Formula, Symmetry, Functional, Result
tetragonal AlGe2, P42/ncm, r²SCAN, net moment 0.00 μB per atom
hexagonal AgBaBi, P63/mmc, HSE, net moment 0.00 μB per atom
rhombohedral Cl3N3S3, R3m, HSE06+D3, energy of formation 0.25 eV per atom
hexagonal B2HfTc3, P6/mmm, r²SCAN, energy of formation -0.33 eV per atom